| Formula | Space group | Case | Functional | Result |
|---|---|---|---|---|
| ScZr6TiB16 | P6/mmm | - | r²SCAN | shear modulus μ 241 GPa; Young's modulus 541 GPa |
| BiSe₂ | C2/m | - | r²SCAN+D4 | formation enthalpy -0.3 eV/atom |
| Ca₃InP₄Ru | Cmc2₁ | - | PET-MAD, harmonic, on a structure that the potential relaxed and DFT didn't | lowest Γ-point optical phonon frequency from a machine-learned potential (negative if imaginary) 34 cm⁻¹; highest Γ-point phonon frequency without LO-TO splitting (machine-learning potential) 427 cm⁻¹; phonon ω_min over cell-doubling q (ML potential, < 0 if imaginary) 17 cm⁻¹; largest imaginary phonon frequency from a machine-learning potential (given as negative, 0 if none) 0 cm⁻¹; phonon ω_max (MLIP) 427 cm⁻¹; average phonon frequency from a machine-learning interatomic potential 201 cm⁻¹ |
| Ti8Tc3Ni5 | Pm-3m | - | r²SCAN | crystallographic density Dx 7.24 g/cm³; formation energy with respect to competing phases 27 meV atom⁻¹; cohesion energy 5.43 eV/atom; density of states at the Fermi level 0.84 per eV per atom |
| Ge₃MoP₅ | P23 | - | r²SCAN+rVV10 | calculated band gap Eg 0.0 eV |
| MgMn₂P₄Rh₂ | P-3m1 | - | r²SCAN+rVV10 | net spin moment 0.0 μB per atom |
| Fe₂₂O₄₀Zn₇ | P1 | - | r²SCAN+U | cell volume per atom 11 A^3/atom |
| CuLaN₂Sr | P4/nmm | - | r²SCAN | crystallographic density Dx 5.91 g/cm³; formation energy with respect to competing phases 3 meV atom⁻¹; cohesion energy 4.78 eV/atom |
| CaMoNiO₆ | P-1 | - | r²SCAN+U | highest magnetic moment on any atom 1.65 μ_B; net magnetization 0.00 T; lowest energy among non-FM spin configurations, referenced to FM -25 meV per magnetic atom |
| InNi₂Sb₃ | P2 | NM calculation | r²SCAN+rVV10 | cell volume per atom 22 A^3/atom |
| AsMn₂O₃ScSr | I4mm | - | r²SCAN | net spin moment 0.0 μB per atom |
| Ba₃K₂Nb₂O₁₃Re₂ | Amm2 | - | r²SCAN | net spin moment 0.0 μB per atom |
| Bi₃NiO₆ | P-1 | - | r²SCAN+U+rVV10 | highest magnetic moment on any atom 1.68 μ_B; net magnetization 0.00 T; lowest energy among non-FM spin configurations, referenced to FM -16 meV per magnetic atom |
| F₇InPd₂ | P-1 | - | r²SCAN | crystallographic density Dx 5.88 g/cm³; formation energy with respect to competing phases 55 meV atom⁻¹; cohesion energy 3.59 eV/atom |
| ScTi3Sb4 | P-3m1 | - | PET-MAD, harmonic, on a structure that the potential relaxed and DFT didn't | lowest Γ-point optical phonon frequency from a machine-learned potential (negative if imaginary) 88 cm⁻¹; highest Γ-point phonon frequency without LO-TO splitting (machine-learning potential) 250 cm⁻¹; phonon ω_min over cell-doubling q (ML potential, < 0 if imaginary) 22 cm⁻¹; largest imaginary phonon frequency from a machine-learning potential (given as negative, 0 if none) 0 cm⁻¹; phonon ω_max (MLIP) 252 cm⁻¹; average phonon frequency from a machine-learning interatomic potential 155 cm⁻¹ |
| CrLa₂O₆ | P-1 | - | r²SCAN | net spin moment 0.0 μB per atom |
| Co3Pt | Pmm2 | - | r²SCAN | net spin moment 1.5 μB per atom |
| Zn3Be2O5 | Pna21 | - | r²SCAN+rVV10 | net spin moment 0.0 μB per atom |
| Ti2InC2 | I4/mmm | - | r²SCAN | crystallographic density Dx 6.15 g/cm³; cohesion energy 5.88 eV/atom; density of states at the Fermi level 0.293 per eV per atom |
| Ge₃O₈Sr₂ | C2/m | - | r²SCAN | calculated smallest direct gap 3.87 eV |
| Cu₃NiS₅ | Cmcm | - | r²SCAN+rVV10 | calculated band gap Eg 0.0 eV |
| Si₂Y | R-3m | - | r²SCAN | net spin moment 0.0 μB per atom |
| GaInSe₃ | R3m | - | r²SCAN+rVV10 | formation enthalpy -0.7 eV/atom |
| MgO₃Tc | R3c | - | r²SCAN | net spin moment 0.0 μB per atom |
| ordered TiGe₀.₅Si₀.₅ | P2₁/m | - | r²SCAN | net spin moment 0.0 μB per atom |
| B₂In₃Ti₄ | P-6m2 | - | r²SCAN | crystallographic density Dx 6.42 g/cm³; formation energy with respect to competing phases 68 meV atom⁻¹; cohesion energy 4.75 eV/atom; density of states at the Fermi level 0.52 per eV per atom |
| AsCuMoS | R3m | - | r²SCAN+rVV10 | cell volume per atom 16 A^3/atom |
| Cu₄Pd₅Rb₆S₁₂ | C2/m | - | r²SCAN+rVV10 | shear modulus μ 10 GPa; Young's modulus 27 GPa |
| FeO₄Os | Cmmm | - | r²SCAN | crystallographic density Dx 8.13 g/cm³; formation energy with respect to competing phases 12 meV atom⁻¹; cohesion energy 5.38 eV/atom |
| F₆SeZn | Pnma | - | r²SCAN+rVV10 | cell volume per atom 14 A^3/atom |
| Au₂MoPd₂Te₅ | Cmcm | - | r²SCAN+rVV10 | highest magnetic moment on any atom 1.24 μ_B; net magnetization 0.00 T; unsigned degree of spin polarisation at EF 0.00 %; lowest energy among non-FM spin configurations, referenced to FM -70 meV per magnetic atom |
| BrF | P2₁2₁2₁ | - | HSE | calculated smallest direct gap 3.44 eV |